Calculated properties

equilibrium [TiF4(H2O)2](aq) + F⁻(aq) ⇌ [TiF5(H2O)]⁻(aq) + H2O | ωB97M-V/SMD//B3LYP-D4 with 12 explicit outer waters plus a DLPNO-CCSD(T) correction found without them (remark: the same calculation in ωB97M-V/SMD missed its lab check; the method's mean absolute error on like measurements is 2.3 log units) | log10 of the binding constant at 25 °C: 7.4
reaction [Bi(H2O)8]³⁺ + HPO4²⁻ ⇌ [Bi(H2PO4)(OH)(H2O)4]⁺ + 3 H2O in aqueous solution, ligand, in any protonation state: phosphate | ωB97M-V/SMD//B3LYP-D4 with 12 explicit outer waters (remark: this method missed its lab check; the method's mean absolute error on like measurements is 1.8 log units) | log10 of the binding constant at 25 °C: 5.6 | standard Gibbs energy of reaction at 25 °C: -31.8 kJ/mol
aqueous equilibrium [Cu(C3H2O4)(H2O)2]⁻ + C3H2O4²⁻ ⇌ [Cu(C3H2O4)2(H2O)]³⁻ + H2O, ligand, in any protonation state: malonate | PBE0-D3(BJ)/SMD//B3LYP-D4 with no outer waters (remark: the same calculation in ωB97M-V/SMD missed its lab check; the method's mean absolute error on like measurements is 8.8 log units) | log10 of the binding constant at 25 °C: 3.9
reaction [Au(H2O)2]⁺ + CH2N5⁻ ⇌ [Au(CH2N5)(H2O)] + H2O in water, ligand, in any protonation state: 5-aminotetrazolate | ωB97M-V/SMD//B3LYP-D4 with no outer waters (remark: this method missed its lab check; the method's mean absolute error on like measurements is 8.1 log units) | log10 of the binding constant at 25 °C: 15.8 | standard Gibbs energy of reaction at 25 °C: -90.4 kJ/mol
the aqueous equilibrium [ScF(H2O)5]²⁺ + F⁻ ⇌ [ScF2(H2O)4]⁺ + H2O | PBE0-D3(BJ)/SMD//B3LYP-D4 with 12 explicit outer waters (remark: the same calculation in ωB97M-V/SMD missed its lab check; the method's mean absolute error on like measurements is 2.2 log units) | log10 of the binding constant at 25 °C: 8.6
binding of the C5H7O2⁻ anion to [Mg(H2O)6]²⁺ yielding [Mg(C5H7O2)(H2O)4]⁺ + 2 H2O in water, ligand, in any protonation state: acetylacetonate | LC-ωPBE-D3(BJ)/SMD//B3LYP-D4 with no outer waters (remark: the same calculation in ωB97M-V/SMD missed its lab check; the method's mean absolute error on like measurements is 8.8 log units) | log10 of the binding constant at 25 °C: 12.9
[Ag(H2O)4]⁺(aq) + C2H3N3(aq) ⇌ [Ag(C2H3N3)(H2O)2]⁺(aq) + 2 H2O, ligand, in any protonation state: 1,2,4-triazole | ωB97M-V/SMD//B3LYP-D4 with 12 explicit outer waters (remark: this method missed its lab check; the method's mean absolute error on like measurements is 1.8 log units) | log10 of the binding constant at 25 °C: -0.2 | standard Gibbs energy of reaction at 25 °C: 1.1 kJ/mol
ligand exchange reaction [PtCl(H2O)3]⁺ + Cl⁻ → [PtCl2(H2O)2] + H2O in water | PBE0-D3(BJ)/SMD//B3LYP-D4 with no outer waters (remark: the same calculation in ωB97M-V/SMD missed its lab check; the method's mean absolute error on like measurements is 8.8 log units) | log10 of the binding constant at 25 °C: 15.8
ligand substitution in aqueous medium according to [La(HO2)2(H2O)5]⁺ + HO2⁻ → [La(HO2)3(H2O)3] + 2 H2O, ligand, in any protonation state: peroxide | PBE0-D3(BJ)/SMD//B3LYP-D4 with no outer waters (remark: the same calculation in ωB97M-V/SMD missed its lab check; the method's mean absolute error on like measurements is 8.8 log units) | log10 of the binding constant at 25 °C: 8.8
binding of the C3H6NO2⁻ anion to [Co(H2O)6]²⁺ yielding [Co(C3H6NO2)(H2O)4]⁺ + 2 H2O in water, ligand, in any protonation state: β-alaninate | ωB97M-V/SMD//B3LYP-D4 with 12 explicit outer waters (remark: this method missed its lab check; the method's mean absolute error on like measurements is 1.8 log units) | log10 of the binding constant at 25 °C: 7.4 | standard Gibbs energy of reaction at 25 °C: -42.2 kJ/mol
equilibrium [WF5(H2O)](aq) + F⁻(aq) ⇌ [WF6]⁻(aq) + H2O | ωB97M-V/SMD//B3LYP-D4 with no outer waters (remark: this method missed its lab check; the method's mean absolute error on like measurements is 8.1 log units) | log10 of the binding constant at 25 °C: 24.1 | standard Gibbs energy of reaction at 25 °C: -137.3 kJ/mol
aqueous equilibrium [Y(H2O)8]³⁺ + C2H4O7P2⁴⁻ ⇌ [Y(C2H5O7P2)(OH)(H2O)6]⁻ + H2O, ligand, in any protonation state: 1-hydroxyethane-1,1-diphosphonate | r2SCAN-D4/SMD//B3LYP-D4 with 12 explicit outer waters (remark: the same calculation in ωB97M-V/SMD missed its lab check; the method's mean absolute error on like measurements is 1.9 log units) | log10 of the binding constant at 25 °C: 15.4
formation of [Al(C2H6O7P2)(H2O)5]⁺ and H2O from [Al(H2O)6]³⁺ and C2H6O7P2²⁻ in aqueous solution, ligand, in any protonation state: 1-hydroxyethane-1,1-diphosphonate | PBE0-D3(BJ)/SMD//B3LYP-D4 with no outer waters (remark: the same calculation in ωB97M-V/SMD missed its lab check; the method's mean absolute error on like measurements is 8.8 log units) | log10 of the binding constant at 25 °C: 23.0
formation of the neutral complex [Co(C2H6O7P2)(H2O)4] from [Co(H2O)6]²⁺ and C2H6O7P2²⁻ with release of 2 H2O in aqueous solution, ligand, in any protonation state: 1-hydroxyethane-1,1-diphosphonate | ωB97M-V/SMD//B3LYP-D4 with 12 explicit outer waters (remark: this method missed its lab check; the method's mean absolute error on like measurements is 1.8 log units) | log10 of the binding constant at 25 °C: 7.8 | standard Gibbs energy of reaction at 25 °C: -44.4 kJ/mol
the aqueous equilibrium [Sc(H2O)7]³⁺ + HO2⁻ ⇌ [Sc(HO2)(H2O)5]²⁺ + 2 H2O, ligand, in any protonation state: peroxide | ωB97M-V/C-PCM//B3LYP-D4 with no outer waters (remark: the same calculation in ωB97M-V/SMD missed its lab check) | log10 of the binding constant at 25 °C: 34.5
anation of [Ga(H2O)6]³⁺ by CH2N5⁻ in aqueous medium to yield [Ga(CH3N5)(OH)(H2O)4]²⁺ and H2O, ligand, in any protonation state: 5-aminotetrazolate | ωB97M-V/SMD//B3LYP-D4 with 12 explicit outer waters plus a DLPNO-CCSD(T) correction found without them (remark: the same calculation in ωB97M-V/SMD missed its lab check; the method's mean absolute error on like measurements is 2.3 log units) | log10 of the binding constant at 25 °C: 3.8
complexation equilibrium [VF4(H2O)2]⁻(aq) + F⁻(aq) ⇌ [VF5(H2O)]²⁻(aq) + H2O | PBE0-D3(BJ)/SMD//B3LYP-D4 with 12 explicit outer waters (remark: the same calculation in ωB97M-V/SMD missed its lab check; the method's mean absolute error on like measurements is 2.2 log units) | log10 of the binding constant at 25 °C: 0.4
anation of [Fe(H2O)6]³⁺ by H3SiO4⁻ in aqueous medium to yield [Fe(H3SiO4)(H2O)5]²⁺ and H2O, ligand, in any protonation state: silicate | ωB97M-V/C-PCM//B3LYP-D4 with no outer waters (remark: the same calculation in ωB97M-V/SMD missed its lab check) | log10 of the binding constant at 25 °C: 34.9
[Mn(H2O)6]³⁺(aq) + F⁻(aq) ⇌ [MnF(H2O)5]²⁺(aq) + H2O | r2SCAN-D4/SMD//B3LYP-D4 with no outer waters (remark: the same calculation in ωB97M-V/SMD missed its lab check; the method's mean absolute error on like measurements is 8.8 log units) | log10 of the binding constant at 25 °C: 31.2
the aqueous equilibrium [Fe(H2O)6]³⁺ + C6H4NO2⁻ ⇌ [Fe(C6H4NO2)(H2O)4]²⁺ + 2 H2O, ligand, in any protonation state: picolinate | r2SCAN-D4/SMD//B3LYP-D4 with no outer waters (remark: the same calculation in ωB97M-V/SMD missed its lab check; the method's mean absolute error on like measurements is 8.8 log units) | log10 of the binding constant at 25 °C: 21.3
aqueous equilibrium [Ru(H2O)6]³⁺ + C2H4O7P2⁴⁻ ⇌ [Ru(C2H5O7P2)(OH)(H2O)3]⁻ + 2 H2O, ligand, in any protonation state: 1-hydroxyethane-1,1-diphosphonate | r2SCAN-D4/SMD//B3LYP-D4 with no outer waters (remark: the same calculation in ωB97M-V/SMD missed its lab check; the method's mean absolute error on like measurements is 8.8 log units) | log10 of the binding constant at 25 °C: 56.4
the aqueous equilibrium [Al(H2O)6]³⁺ + C5H7NO4²⁻ ⇌ [Al(C5H8NO4)(OH)(H2O)4]⁺ + H2O, ligand, in any protonation state: L-glutamate | ωB97M-V/C-PCM//B3LYP-D4 with no outer waters (remark: the same calculation in ωB97M-V/SMD missed its lab check) | log10 of the binding constant at 25 °C: 42.8
the aqueous equilibrium [Ru(SO4)(H2O)5]⁺ + SO4²⁻ ⇌ [Ru(SO4)2(H2O)4]⁻ + H2O, ligand, in any protonation state: sulfate | ωB97M-V/SMD//B3LYP-D4 with no outer waters (remark: this method missed its lab check; the method's mean absolute error on like measurements is 8.1 log units) | log10 of the binding constant at 25 °C: 14.3 | standard Gibbs energy of reaction at 25 °C: -81.5 kJ/mol
stepwise complex formation reaction [GaCl(H2O)5]²⁺ + Cl⁻ ⇌ [GaCl2(H2O)4]⁺ + H2O in aqueous medium | PBE0-D3(BJ)/SMD//B3LYP-D4 with no outer waters (remark: the same calculation in ωB97M-V/SMD missed its lab check; the method's mean absolute error on like measurements is 8.8 log units) | log10 of the binding constant at 25 °C: 12.0
reaction [Bi(H2O)8]³⁺ + SO4²⁻ ⇌ [Bi(SO4)(H2O)6]⁺ + 2 H2O in aqueous solution, ligand, in any protonation state: sulfate | r2SCAN-D4/SMD//B3LYP-D4 with no outer waters (remark: the same calculation in ωB97M-V/SMD missed its lab check; the method's mean absolute error on like measurements is 8.8 log units) | log10 of the binding constant at 25 °C: 14.9
aqueous conversion of [Au(H2O)2]⁺ and NH3 into [Au(NH3)(H2O)]⁺ and H2O | r2SCAN-D4/SMD//B3LYP-D4 with 12 explicit outer waters (remark: the same calculation in ωB97M-V/SMD missed its lab check; the method's mean absolute error on like measurements is 1.9 log units) | log10 of the binding constant at 25 °C: 8.9
the aqueous equilibrium [Bi(H2O)8]³⁺ + CH2N5⁻ ⇌ [Bi(CH3N5)(OH)(H2O)4]²⁺ + 3 H2O, ligand, in any protonation state: 5-aminotetrazolate | ωB97M-V/SMD//B3LYP-D4 with 12 explicit outer waters (remark: this method missed its lab check; the method's mean absolute error on like measurements is 1.8 log units) | log10 of the binding constant at 25 °C: 4.3 | standard Gibbs energy of reaction at 25 °C: -24.4 kJ/mol
the aqueous equilibrium [Ru(H2O)6]³⁺ + C7H4O3²⁻ ⇌ [Ru(C7H4O3)(H2O)4]⁺ + 2 H2O, ligand, in any protonation state: salicylate | ωB97M-V/C-PCM//B3LYP-D4 with no outer waters (remark: the same calculation in ωB97M-V/SMD missed its lab check) | log10 of the binding constant at 25 °C: 55.2
aqueous equilibrium [GaCl5]²⁻ + Cl⁻ ⇌ [GaCl6]³⁻ | ωB97M-V/SMD//B3LYP-D4 with 12 explicit outer waters (remark: this method missed its lab check; the method's mean absolute error on like measurements is 1.8 log units; a species often fell apart among outer waters) | log10 of the binding constant at 25 °C: -9.3 | standard Gibbs energy of reaction at 25 °C: 53.3 kJ/mol
binding of the C2H2N3⁻ anion to [Hg(H2O)6]²⁺ yielding [Hg(C2H3N3)(OH)(H2O)2]⁺ + 3 H2O in water, ligand, in any protonation state: 1,2,4-triazole | ωB97M-V/SMD//B3LYP-D4 with 12 explicit outer waters (remark: this method missed its lab check; the method's mean absolute error on like measurements is 1.8 log units) | log10 of the binding constant at 25 °C: 10.5 | standard Gibbs energy of reaction at 25 °C: -60.2 kJ/mol
reaction [Co(H2O)6]²⁺ + HPO4²⁻ ⇌ [Co(HPO4)(H2O)5] + H2O in aqueous solution, ligand, in any protonation state: phosphate | ωB97M-V/SMD//B3LYP-D4 with no outer waters (remark: this method missed its lab check; the method's mean absolute error on like measurements is 8.1 log units; a structure keeps a stray imaginary mode) | log10 of the binding constant at 25 °C: 12.8 | standard Gibbs energy of reaction at 25 °C: -73.2 kJ/mol
aqueous equilibrium [HfCl2(H2O)5]²⁺ + Cl⁻ ⇌ [HfCl3(H2O)5]⁺ | r2SCAN-D4/SMD//B3LYP-D4 with 12 explicit outer waters (remark: the same calculation in ωB97M-V/SMD missed its lab check; the method's mean absolute error on like measurements is 1.9 log units) | log10 of the binding constant at 25 °C: -7.4